First-principles data

Crystal & Symmetry & System & Functional & Remark & Result \\
\hline
CH2CH adsorbed on Co/Si-terminated CoSi2(110) & - & - & r²SCAN+rVV10//rev-vdW-DF2 & the same calculation in rev-vdW-DF2 missed its lab check & formation energy relative to CH4(g) and H2(g) 1.59 eV \\
one additional H atom incorporated in an amorphous Mo2C matrix & - & one cell, most stable site, distances to neighboring Mo atoms 1.88, 2.01, 2.11 and 2.12 Å, without ZPE correction & PBEsol on rescaled r²SCAN geometries & not checked against measurements; a learned potential made the glass & lowest site solution energy per atom referenced to gaseous H2 -0.30 eV \\
an isolated pair of neutral Re and Pb atoms & - & lowest electronic state found, relative to the separate atoms & scalar-relativistic CCSD(T) & not checked against measurements & interatomic potential energy U(r) at r = 0.45 Å 8067.3 eV; interatomic potential energy U(r) at r = 1 Å 359.2 eV; interatomic potential energy U(r) at r = 1.1 Å 231.2 eV \\
H2PO4⁻-induced Si–O bond scission in Si(OSiH3)2(CH3)–OSiH3 (low-k OSG cluster model) in aqueous solution & - & 3 extra explicit H2O, [etchant] = 1 M, associative pathway & r²SCAN-D4/SMD//B3LYP-D4 & this method missed its lab check & maximum Gibbs energy rise from the reactants or any minimum to a later transition state at 25 °C 69.0 kJ/mol; log10(k_Eyring/s⁻¹) per bond at 25 °C with 1 mol/L etchant 0.7 \\
CH3F adsorbed on the Al-terminated (110) surface of γ-TiAl & - & - & optB88-vdW//rev-vdW-DF2 & the same calculation in rev-vdW-DF2 missed its lab check on binding energies & G_ads (harmonic), 10 Pa, 200 °C 0.72 eV; G_ads (harmonic), 10 Pa, 300 °C 0.92 eV; G_ads (harmonic), 10 Pa, 400 °C 1.11 eV \\
gaseous acnac⁺ & - & singlet, rearranged, cation of: the neutral radical of the 4-methylamino-3-penten-2-onato ligand & ωB97X-D3(BJ) & - & minimum C-H distance 1.088 Å; minimum C-N distance 1.322 Å; shortest C-C distance 1.371 Å; minimum C-O distance 1.351 Å \\
surface-bound SiH on the (211) facet of iridium & - & slab cell with a surface area of 1.09 nm² & RPBE//rev-vdW-DF2 & at best metastable in rev-vdW-DF2; a forced packing, past saturation & average formation energy per adsorbate with respect to SiH4 and H2 gases, 16.4 adsorbates/nm² -0.67 eV \\
the reaction SiH2Br2* → SiHBr2* + H* on Si-terminated C49-TiSi2(021) (axes a < c < b) & - & - & harmonic transition-state theory on RPBE//rev-vdW-DF2 & DFT didn't follow the whole path & lg(k_rev/s⁻¹) at 300 °C, site-normalised, unit coverages 3.3; common logarithm of the reaction probability per molecule striking the surface from the gas at 300 °C -9.6 \\
a-InGaZnO (In:Ga:Zn = 1:1:2) & - & O atom (bonded to 1 In and 3 Zn; 2.78 Å from the defect) at interstitial H (charge -1; as H on metal; nearest metals Zn at 1.7 Å, Zn at 1.7 Å, Zn at 2.7 Å, In at 2.9 Å and Zn at 3.0 Å) & HSE06 on r²SCAN geometries & such values missed their lab check; a learned potential made the glass; usually not the lowest form at this charge & ¹⁷O C_Q -3.01 MHz \\
gas-phase dissociative ionization e⁻ + ZrCp(NMe2)2 → ZrCp(NMe2) + NMe2⁺ + 2 e⁻ & - & - & ωB97M-V//ωB97X-D3(BJ) & not checked against measurements; a ground state's spin is unsure; the ion is taken intact, though it has a lower isomer & 0 K thermochemical limit for the reaction 12.70 eV \\
yttrium-doped HfO2 in the polar Pca2_1 phase, Y on 6.25% of cation sites with compensating V_O on 1.56% of O sites & - & ε_biax = -2%, (111) film, one Hf30Y2O63 SQS, monodomain, axes: 1 long, 3 along P (P = 0 in fluorite) & r²SCAN+rVV10 & - & frozen-ion piezoelectric stress coefficient e33 0.59 C/m2; internal-strain term of e33 -2.22 C/m2; clamped-ion elastic constant C33 467 GPa \\
an isolated pair of neutral H and Kr atoms & - & lowest electronic state found, relative to the separate atoms & scalar-relativistic r²SCAN & not checked against measurements & interatomic potential energy U(r) at r = 2 Å 0.375 eV; interatomic potential energy U(r) at r = 2.2 Å 0.187 eV; interatomic potential energy U(r) at r = 2.4 Å 0.088 eV; interatomic potential energy U(r) at r = 2.6 Å 0.036 eV \\
a-InGaZnO (In:Ga:Zn = 4:1:1) & - & O atom (bonded to 4 In; 2.70 Å from the defect) at an O vacancy holding one H (charge +1; as H on metal; the missing O was bonded to 3 In and 1 Ga; nearest metals In at 2.2 Å, In at 2.2 Å, In at 2.3 Å, Ga at 2.4 Å and In at 3.1 Å) & HSE06 on r²SCAN geometries & such values missed their lab check; a learned potential made the glass & ¹⁷O C_Q -2.42 MHz \\
gas-phase oxidative addition Ru(tmm)(CO)2 + HI → RuH(tmm)I(CO)2 & - & tmm: trimethylenemethane & ωB97M-V//ωB97X-D3(BJ) & this method missed its lab check on activation energies; the saddle lies below the product & ΔH‡(298 K) relative to separated reactants on the singlet surface -52.9 kJ/mol \\
sphalerite-structure Al0.67Sc0.33N:Lu (12.5 at.% of cations) & - & zero stress, one Al26Sc16Lu6N48 special quasirandom structure (SQS) & LDA & not checked against measurements & a-axis length 4.579 Å \\
carbon-doped oxide (SiCOH) with one CH3 for every three Si (amorphous Si30C10O55H30 model) & - & one Cl2 molecule & transition-state theory on rev-vdW-DF2 on r²SCAN+rVV10 geometries & not checked against measurements; the glass is a bond-switching model; uncertain by an order of magnitude or more; a real film may be far more permeable; in some cells a lower path may be missing, or the top is approximate, as no saddle converged & log10 of the permeability coefficient in mol/(m·s·Pa) at infinite dilution and 200 °C, median over 5 simulation cells -21.6; log10 of the permeability coefficient in mol/(m·s·Pa) at infinite dilution and 400 °C, median over 5 simulation cells -19.7 \\
gas-phase reaction InMe2(OSiH3) → InMe2 + OSiH3 & - & - & ωB97M-V//PBE0-D3(BJ) & not checked against measurements & bond dissociation energy at 298 K (as an enthalpy) 417.2 kJ/mol; Gibbs free energy of reaction at 298 K and 1 bar 371 kJ/mol; Gibbs free energy of reaction at 500 K and 1 bar 337 kJ/mol; Gibbs free energy of reaction at 700 K and 1 bar 302 kJ/mol \\
ordered Hf0.5Zr0.5O2 & P-1 & Si dopant on a Zr site, alloy with an ordered atomic arrangement & r²SCAN with HSE06 band edges & the carriers may be the host's own; a charge may not be stable; a further charge may be stable & highest stable defect charge state 4 e \\
substitutional defect Sn_Ga in an unsupported GaTe sheet one monolayer thick & - & - & rev-vdW-DF2 & such values missed their lab check & charge-state transition level (+/0) referenced to the VBM 0.85 eV; charge-state transition level (+/0) under the CBM 0.60 eV; (+1/0) transition level referenced to vacuum -4.65 eV; charge-state transition level (0/−) referenced to the VBM 1.38 eV; charge-state transition level (0/−) under the CBM 0.08 eV; (0/-1) transition level referenced to vacuum -4.12 eV \\
missing O atom near the interface of amorphous Al2O3 with amorphous InGa3Zn2O8 & - & 0.7 Å into the amorphous Al2O3 from interface 1, total charge +2, reaction: H in the O vacancy + H on a nearby anion → the vacancy + H2 & r²SCAN + harmonic transition-state theory & one path at one site in one model; only H's modes are counted; no tunnelling; not checked against measurements & ratio of forward rate constants for H and D, kf(H)/kf(D), at 125 °C 4.1; ratio of forward rate constants for H and D, kf(H)/kf(D), at 400 °C 2.4; reverse-rate isotope ratio, H over D, at T = 125 °C 2.6; reverse-rate isotope ratio, H over D, at T = 400 °C 2.1 \\
O-site N dopant in amorphous InGaZnO (In/Ga/Zn = 1/4/1) & - & Ga–O bond distances of 1.88, 1.89 and 2.00 Å at this oxygen site before the defect is introduced & HSE06 (relaxed in HSE06) & a learned potential made the glass; not checked against measurements, and a related check on crystals missed; the RPA puts such levels lower in energy; one site in one model; may include the glass's own relaxation; includes a lasting rearrangement of the glass & charge-state transition level (+/−) under the CBM 1.50 eV \\
Ru–Tl pair (neutral atoms, isolated) & - & CM-frame energies, classical scattering off the repulsive wall of the lowest electronic state found & scalar-relativistic ωB97M-V & not checked against measurements & transport cross-section σtr at E = 100 eV 5.60 Å²; transport cross-section σtr at E = 300 eV 3.63 Å²; transport cross-section σtr at E = 1000 eV 2.09 Å²; transport cross-section σtr at E = 3000 eV 1.18 Å² \\
gaseous IrCp(CO)⁺ & - & doublet, cation of: carbonyl(cyclopentadienyl)iridium & ωB97X-D3(BJ) & - & Hirshfeld charge on Ir 0.35 e; Hirshfeld charge on the Cp ligand 0.51 e; Hirshfeld charge of the carbonyl ligand 0.14 e; Hirshfeld atomic spin population of iridium 0.61; Hirshfeld α − β electron population of the cyclopentadienyl ligand 0.28; sum of Hirshfeld spin populations on C and O of the carbonyl ligand 0.11 \\
the gas-phase dissociation SbH2I → SbH2 + I & - & - & CCSD(T)//ωB97X-D3(BJ) & not checked against measurements & bond dissociation energy at 0 K 2.03 eV \\
Pd single atom on defective free-standing 1H-MoSe2 monolayer with a four-atom vacancy (1 Mo + 3 neighbouring Se) cut from the upper side & - & - & RPBE on r²SCAN+rVV10 geometries & the same calculation in r2SCAN+rVV10 missed its lab check & binding energy at the most stable site, relative to the free atom (positive = bound) 3.75 eV; energy at the top of the pass-through barrier, relative to the atom far from the sheet -3.10 eV; ΔE at the most stable site, relative to an adatom on the defect-free sheet -2.36 eV; energy relative to an adatom on the pristine sheet at the transition state for passing through -1.72 eV \\
monoclinic Ga2O3 & - & H in an interstitial position neighboring a Li dopant on a Ga site, lowest-energy configuration for each charge state & DD-r²SCAN & the supercell may bias an open shell's anisotropy; not checked against measurements & slope of defect formation energy vs. (001) biaxial tensile strain, charge state +1, Fermi level at VBM -137 meV/%; strain coefficient of the formation energy for uniaxial stress along [100], tension positive, charge state q = +1, EF = VBM -98 meV/% \\
P21/c monoclinic phase of ZrO2 with Si dopants occupying 6.25% of cation sites & - & film constrained in plane to the (111) net of the polar phase, biaxially strained by +1%, own lowest-energy orientation, alloy modeled by one Zr30Si2O64 SQS & HSE06 on r²SCAN+rVV10 geometries & not checked against measurements; the polar phase is strongly distorted; the monoclinic phase is strongly distorted & offset of the highest occupied level from that of the polar Pca2_1 film, aligned at the anions -0.19 eV; conduction band minimum relative to that of the polar Pca21 film (aligned at the anions) 0.10 eV \\
tantalum nitride TaN & Fm-3m & tensile axis ∥ [111], all other σij = 0 & RPBE & in r2SCAN the structure is unstable, or nearly so, even before it's strained & tensile Cauchy stress σ at a strain of 45% 89.8 GPa; tensile Cauchy stress σ at a strain of 47.5% 91.1 GPa; tensile Cauchy stress σ at a strain of 50% 91.7 GPa; tensile Cauchy stress σ at a strain of 52.5% 91.4 GPa; tensile Cauchy stress σ at a strain of 55% 90.7 GPa; tensile Cauchy stress σ at a strain of 57.5% 89.4 GPa \\
gas-phase dissociation InH(OiPr) → In(OiPr) + H & - & - & r²SCAN-D4//ωB97X-D3(BJ) & not checked against measurements & bond dissociation energy at 0 K 1.03 eV \\
a-InGaZnO (In:Ga:Zn = 3:2:1) & - & O atom (bonded to 3 In; to 4 In without the defect; 2.37 Å from the defect) at an O vacancy holding one H (charge +1; as H on metal; the missing O was bonded to 2 In and 1 Zn; nearest metals In at 1.9 Å, Zn at 2.3 Å, In at 2.6 Å, Ga at 2.9 Å and Ga at 3.3 Å) & r2SCAN & such values missed their lab check; a learned potential made the glass; includes a lasting rearrangement of the glass & ¹⁷O C_Q 4.41 MHz; EFG tensor asymmetry 0.14 \\
reaction of adsorbed NH with adsorbed O to give adsorbed OH and adsorbed N on the (100) surface of CoSi terminated by both Co and Si & - & - & optB88-vdW//rev-vdW-DF2 & the same calculation in rev-vdW-DF2 missed its lab check & activation energy relative to the separately adsorbed reactants 1.09 eV \\
clean strained Si(001)-(2×1), ε∥ = +1.5% & - & reaction BH3(g) → BH2* + H* (dissociative adsorption) at the two atoms of one dimer (bare Si and bare Si), in-plane supercell area 2.44 nm² & rev-vdW-DF2//r²SCAN+rVV10 & not checked against measurements & energy of adsorption before reaction, with negative values for bound states -1.99 eV; energy of reaction, from isolated reactants to product -1.96 eV \\